[transition-state theory on r²SCAN+rVV10] β-Si3N4(0001) with 6.0 NH2 and 6.0 NH per nm², etch step (*N)SiF3 + HF(g) + H2O(g) → *NH + H2O(g) + SiF4(g) (HF breaking the last Si-N back bond, with H2O as the proton's relay; once the site has reacted with 2 HF; the site also has a dative bond), 1.50 nm² cell (remark: this method missed its lab check on barriers; the reference surface relaxed to a lower form): log10(k/s⁻¹) from the adsorbed state at 25 °C = -8.1, log10(k/s⁻¹) from the adsorbed state at 250 °C = 0.9, log10(k/s⁻¹) from the adsorbed state at 600 °C = 5.7
[optB88-vdW//rev-vdW-DF2] the reaction WBr* → W* + Br* on Si-terminated tetragonal WSi2(112) precovered with 14.5 Si per nm², 1.24 nm² cell (remark: the same calculation in rev-vdW-DF2 missed its lab check on clean surfaces' barriers; the barrier may be too high, as the path starts above the reactants' lowest state; the search may have missed a lower arrangement of the layer): difference in gas-referenced transition-state energy between the covered and clean surfaces (covered − clean) = -0.04 eV
[PBEsol] RP-type layered perovskite Ca5Zr4O13, stress-free, space group Cmc21 (remark: not checked against measurements): lowest zone-center optical phonon frequency of the 44-atom cell without LO-TO splitting = 68 1/cm, frequency of the highest zone-center optical mode (44 atoms per cell, no LO/TO splitting) = 752 1/cm
[r²SCAN+rVV10 with HSE06 band edges] orthorhombic Sb2S3, interstitial nitrogen (N(i)), best-case growth conditions for incorporation, μ_N = -1.03 eV with the elemental standard state as zero (remark: a lower state may be missing; not checked against measurements): formation energy at the VBM for charge state +4 = 1.05 eV, formation energy at the VBM for charge state +3 = 1.48 eV, formation energy at the VBM for charge state +2 = 2.19 eV, formation energy at the VBM for charge state +1 = 2.63 eV, formation energy at the VBM for charge state 0 = 3.16 eV, formation energy at the VBM for charge state -1 = 3.72 eV
[HSE06 ΔSCF on r²SCAN+rVV10 geometries] hydroxylated (-111) surface of monoclinic ZrO2 with 4.5 bridging OH groups per nm², N atom (bonded to 2 C, and to Zr of the surface) of intact adsorbed imidazole, areal coverage of 0.75 per square nanometer (remark: not checked against measurements): core-level N 1s binding-energy shift (relative to N bonded to 2 C in gaseous imidazole) = 0.05 eV
[PBEsol on rescaled r²SCAN geometries] one carbon atom introduced into the amorphous W36Si14N50 structure, in one cell, at the most stable site, with nearby atoms Si 1.83, W 2.09, W 2.15, W 2.31 Å away, without zero-point energy (remark: not checked against measurements; the glass itself settled at a site, which makes this unsure; a most stable site has a host atom moved to another place, and a lower one may have been missed; a learned potential made the glass): lowest-energy-site solution energy per atom vs. diamond = 0.01 eV
[DD-PBE0 on HSE06 geometries] ordered Hf0.5Zr0.5O2 [Pc], tantalum-yttrium pair (TaHf–YZr), polar orthorhombic phase, Hf and Zr in alternate (001) planes, charge -1, spin 1/2, about C1 symmetry, nucleus: Ta with 7 O at 1.95 to 2.29 Å, part of the defect and with the most spin (remark: transition-metal guests' couplings missed their lab check; the orbital term is left out, and may be large; the isotropic part lacks core polarization): ¹⁸¹Ta anisotropic hyperfine parameter b (A∥ = a + 2b) = -72.8 MHz
[HISS] an O vacancy near the interface of SiO2 on Si(001) (model 3), 0.4 Å into the amorphous SiO2 from interface 1 (remark: one site in one model; one charge is only metastable; the same calculation in HSE06 missed its lab check): +2/0 trap level above the silicon valence band edge = -0.99 eV, +1/0 trap level above the silicon valence band edge = -2.36 eV